Calculated properties

Calculations on the reaction NCCN* → CCN* + N* on Ru(0001) with r²SCAN+rVV10//rev-vdW-DF2 (remark: the same calculation in rev-vdW-DF2 missed its lab check) yield an activation energy from the adsorbed reactant of 0.52 eV.